Calculated properties

1. tetragonal germanium dioxide, vacancy-Si pair (VO–SiGe), charge +1, spin 1/2, about C2v symmetry, nucleus: Ge with 6 O at 1.87 to 1.91 Å, 3.42 Å from the atom with the most spin, mean of 4 alike: DFT-HSE06 (remark: this charge is never the stable one; the isotropic part lacks core polarization) isotropic ⁷³Ge hyperfine coupling a -11.2 MHz, axial ⁷³Ge hyperfine coupling b (A∥ = a + 2b) -0.30 MHz
2. α-germanium, Fe on a lattice site (FeGe), at the measured lattice, charge -2, spin 2, about D2d symmetry, nucleus: Ge with 4 Ge at 2.45 Å, 7.99 Å from the atom with the most spin, mean of 8 alike: PBEsol on HSE06 geometries (remark: another electronic state than HSE06's; the isotropic part lacks core polarization) isotropic ⁷³Ge hyperfine coupling a -1.44 MHz, axial ⁷³Ge hyperfine coupling b (A∥ = a + 2b) -0.08 MHz